A (110)-oriented surface of silver indium fluoride (Ag5InF8) (C2/m, #12) (a half layer of Ag termination above Ag and F, from the bulk band edges) was studied in r2SCAN, where its ionization energy equals 6.67 eV. Within HSE06, the (101) surface of ZnCoPdO4 (Imma) (ending in Zn over 3 O, from the bulk band edges) is found to have an ionization energy of 6.77 eV. defect chalcopyrite ZnAl2Te4(110) (a half layer of AlTe2 termination above Te, from the bulk band edges) was studied in r2SCAN+rVV10, where its ionization energy equals 6.00 eV. Within r2SCAN, InGeTaS5(101) (P-1, #2) (3 S termination above InS2, from the bulk band edges) is found to have an ionization energy of 5.88 eV. Within HSE06, the (0001) surface of HgGa4Sb4Te (R3m) (ending in half a plane of Hg over Sb, from the bulk band edges) is found to have an ionization energy of 4.51 eV. C5H9CdClN2S3(001) (P-1, #2) (H (out of CH2) termination above H (out of CH), C (out of CH), CH (out of CH2) and 2 H, from the bulk band edges) was studied in HSE06, where its ionization energy equals 5.53 eV. A (102)-oriented surface of silver cadmium tin selenide (Ag2CdSnSe4) (I-42m, #121) (Ag2CdSnSe4 termination above Ag2CdSnSe4, from the bulk band edges) was studied in HSE06, where its ionization energy equals 5.95 eV. BaGe2O5(001) (Cmce, #64) (Ba termination above 2 O, from the bulk band edges) was studied in r2SCAN, where its ionization energy equals 4.99 eV.